Computed values

ruthenium monosilicide (space group Pm$\bar{3}$m), solute Hf atoms, chemical-potential range limited by precipitation of the pure elements or by vacancies forming spontaneously, without other compounds as competing phases by RPBE on r²SCAN geometries (remark: the same calculation in r2SCAN missed its lab check) -> activation energy for Si-vacancy-mediated diffusion at equilibrium under Ru-rich conditions, referenced to the most stable site 3.38 eV, equilibrium activation energy for diffusion by the Si vacancy mechanism, relative to its most stable site (Si-rich limit) 3.85 eV
iridium monosilicide (space group Pnma), solute Be atoms, chemical-potential range limited by precipitation of the pure elements or by vacancies forming spontaneously, without other compounds as competing phases by DFT (r2SCAN) (remark: this method missed its lab check) -> activation energy for Si-vacancy-mediated diffusion at equilibrium under Ir-rich conditions, referenced to the most stable site 2.77 eV, equilibrium activation energy for diffusion by the Si vacancy mechanism, relative to its most stable site (Si-rich limit) 5.83 eV
NbSi2 (space group P6222), dissolved Cd, rich limits set by the pure elements or spontaneous vacancies, ignoring other compounds by DFT (r2SCAN) (remark: this method missed its lab check) -> activation energy for Si-vacancy-mediated diffusion at equilibrium under Nb-rich conditions, referenced to the most stable site 2.35 eV, equilibrium activation energy for diffusion by the Si vacancy mechanism, relative to its most stable site (Si-rich limit) 3.15 eV
titanium disilicide (space group Cmcm), solute Bi atoms, chemical-potential range limited by precipitation of the pure elements or by vacancies forming spontaneously, without other compounds as competing phases by PBEsol on r²SCAN geometries (remark: the same calculation in r2SCAN missed its lab check) -> activation energy for Si-vacancy-mediated diffusion at equilibrium under Ti-rich conditions, referenced to the most stable site 0.31 eV, equilibrium activation energy for diffusion by the Si vacancy mechanism, relative to its most stable site (Si-rich limit) 1.32 eV